Simulation summary

rocksalt SbSn | DFT-LDA | density of states within about 0.2 eV of the Fermi level 0.420 states/eV per atom | mean Fermi velocity 14.01 10⁵ m/s
Rh$_{3}$Ti (Pm-3m, #221) | DFT (PBEsol) | bulk modulus 261 GPa
C$_{2}$HfTi (I4$_{1}$/amd, #141) | DFT (PBEsol) | density of states within about 0.2 eV of the Fermi level 0.146 states/eV per atom | shear modulus (Hill average) 182.4 GPa | Young's modulus (Hill average) 441.2 GPa | elastic constant C11 531.6 GPa | elastic constant C12 109.2 GPa | elastic constant C13 114.9 GPa
SeZn | HSEsol | computed smallest direct gap 2.381 eV [experimental value: band gap = 2.6 eV (0 K)]
Cl$_{2}$CsI (R-3m, #166) | r2SCAN meta-GGA | hole mass (harmonic mean over directions) 1.475 m_e
HgTe$_{2}$Zn (P-4m2, #115) | DFT (PBEsol) | volume 31.2 Å³/atom
Hg$_{2}$Te$_{3}$Zn (P3m1, #156) | DFT (PBEsol) | shear modulus (Hill average) 16.14 GPa | Young's modulus (Hill average) 43.13 GPa | elastic constant C11 68.01 GPa | elastic constant C12 32.35 GPa | elastic constant C13 29.28 GPa | elastic constant C33 76.78 GPa
Al$_{4}$As$_{3}$P (P-43m, #215) | GFN1-xTB (tight binding) | shear modulus (Hill average) 30.47 GPa | Young's modulus (Hill average) 79.60 GPa | highest zone-centre vibration of the computed cell 386.3 cm⁻¹ | energy of mixing from AlAs and AlP in the F-43m structure -20.06 meV/atom | Poisson's ratio (Hill average) 0.306 | Vickers hardness (empirical estimate) 4.600 GPa
CdTe | PET-OMAD-S (machine-learned potential) | longitudinal speed of sound in a polycrystal 3.187 km/s | transverse speed of sound in a polycrystal 1.533 km/s | elastic Debye temperature 157.9 K [experimental value: longitudinal speed of sound = 3.35 km/s (zincblende), transverse speed of sound = 1.7 km/s (zincblende, 300 K), Debye temperature = 163 K (sphalerite, 0 K)]
face-centered cubic Ti | r2SCAN meta-GGA | density of states within about 0.2 eV of the Fermi level 1.557 states/eV per atom | mean Fermi velocity 3.490 10⁵ m/s
C$_{3}$Hf$_{2}$Zr (P-3m1, #164), fixed Hf$_{2}$TiC$_{3}$ cell | DFT (PBEsol) | density of states within about 0.2 eV of the Fermi level 0.138 states/eV per atom
HgS$_{3}$Zn$_{2}$ (I-4m2, #119) | DFT (PBEsol) | electron effective mass 0.11 m_e